According to r²SCAN+rVV10, the in-layer Mo interstitial defect in free-standing ML 2H-MoTe₂ has a most stable charge with Fermi level in mid gap of 0.00 e.
According to HSE, H interstitial in an amorphous In-Ga mixed oxide (In:Ga = 1:5 by moles of metal) (180-atom sample no. 8) (remark: a learned potential made the glass; the activation energy is too high, to judge by measurements) has a long-range migration barrier from the deepest site (charge +1) of 1.34 eV.
According to r²SCAN, an O atom (bonded to 2 In and 1 Ga; 2.58 Å from the defect) at an O vacancy holding one H (charge +1; as H on metal; the missing O was bonded to 4 In; nearest metals In at 2.0 Å, In at 2.4 Å, In at 2.5 Å, In at 2.6 Å and In at 3.2 Å) in amorphous indium-gallium oxide (3:1 In:Ga) (remark: such values missed their lab check; a learned potential made the glass) has a quadrupole coupling C_Q of ¹⁷O of 5.66 MHz and a field-gradient asymmetry η of 0.04.
At the r²SCAN on HSE06 geometries level, Ge on Si's site next to a vacancy of C in 4H-SiC [P63mc] (4H polytype, charge -1, spin 1/2, on the hexagonal site of C and the hexagonal site of Si, about C1 symmetry, nucleus: Si with 3 C at 1.89 to 2.00 Å and 1 Si at 2.56 Å, 3.07 Å from the atom with the most spin) shows a net spin on the atom (in its Voronoi cell) of 0.071 electrons.
At the LAK level, a platinum-electrode MIM stack, Pt(111)/a-Al₂O₃/Pt(111) (interface 2) (remark: one small model of the interface; run without spin; the same calculation in HSE06 failed its lab check on electron barriers) shows a hole barrier from the Fermi level to the oxide's VBM of 2.35 eV.
According to r²SCAN+rVV10, Sn on Se's site in free-standing monolayer 2H-MoSe2 (remark: such values missed their lab check) has a transition level above valence band (+1/0) of 0.04 eV, a transition level below conduction band (+1/0) of 1.54 eV, a transition level relative to the vacuum level (+1/0) of -5.54 eV, a transition level above valence band (0/-1) of 1.10 eV, a transition level below conduction band (0/-1) of 0.47 eV and a transition level relative to the vacuum level (0/-1) of -4.48 eV.
According to CCSD(T)//PBE0-D3(BJ), the gas-phase reaction chd → cyclo[CH2CHCHCHCHCH] + H (chd: 1,3-cyclohexadiene) has a reaction enthalpy at 298 K of 317.6 kJ/mol.
At the transition-state theory on r²SCAN+rVV10 level, the reaction Ru(tmm)(CO)3 → Ru(tmm)(CO)2* + CO* (Ru(tmm)(CO)3 = tricarbonyl(trimethylenemethane)ruthenium) at a full inhibitor layer of hexanethiol (bound by HexSH → C6H13S* + ½ H2; 5.7 per nm²), less one molecule per cell, on Ru(0001) (clean surface) (1.57 nm² cell, gas at 10 Pa) (remark: not checked against measurements; from a constrained structure, not a true saddle; the inhibitors move aside, over an unknown barrier; the top may be a constrained point on the way into the layer; with estimated vibrations) shows a Arrhenius activation energy of the reaction from the adsorbed state (250 °C) of 0.96 eV, a log10 of the prefactor of the reaction from the adsorbed state in s⁻¹ (250 °C) of 12.8, a log10 of the rate constant of the reaction from the adsorbed state in s⁻¹ (250 °C) of 3.6, a log10 of the reverse rate constant in s⁻¹ (250 °C) of -2.3 and a log10 of the reaction probability per collision (250 °C) of -9.4.
According to ωB97M-V/SMD//B3LYP-D4, Si nitride Si-N scission by H₃PO₄ (Si(NH₂)₂F-N(SiH₃)₂ cluster, aqueous phase) (3 further explicit waters, etchant at 1 mol/L, associative path) (remark: this method missed its lab check) has an electronic energy of the third intermediate relative to the separated reactants (adduct) of -157.7 kJ/mol, an electronic energy of the fourth transition state relative to the separated reactants (H transfer) of -155.8 kJ/mol, an electronic energy of the fourth intermediate relative to the separated reactants (adduct) of -165.4 kJ/mol, an electronic energy of the fifth transition state relative to the separated reactants (2 H transfers) of -118.5 kJ/mol, an electronic energy of the fifth intermediate relative to the separated reactants (adduct) of -164.5 kJ/mol and an electronic energy of the sixth transition state relative to the separated reactants (Si-N breaks) of -139.1 kJ/mol.
According to r²SCAN+rVV10//rev-vdW-DF2, the reaction Ti(N(CH3)2)4* + H* → Ti(N(CH3)2)3* + HN(CH3)2* on Si-terminated C49-TiSi2(021) (axes a < c < b) (remark: the same calculation in rev-vdW-DF2 missed its lab check; the saddle is only one stage's, and another may be higher; DFT didn't follow the whole path) has an activation barrier from the separately adsorbed reactants of 0.97 eV.
According to a mean-field microkinetic model on optB88-vdW//rev-vdW-DF2 (worse than guessing on published processes), thermal ALD of Rh on Rh(111) from RhCl3, then NH3 (doses: 10 Pa for 2 s then 100 Pa for 10 s, with 5 s purges) (remark: this model missed its lab check; depends on steps whose barriers are unknown; no growth of Rh; that may be false, as this functional puts deposition too far uphill) has a net Rh growth per cycle (100 °C) of 0.00 atoms/nm².
At the r²SCAN+rVV10 on rescaled r²SCAN geometries level, a Hᵢ center in MoP [#187] (most stable site, H next to 3 Mo, H taken from H2 gas) (remark: not checked against measurements) shows a solution energy (without zero-point energy) of 0.47 eV and a solution energy (with zero-point energy from r2SCAN) of 0.54 eV.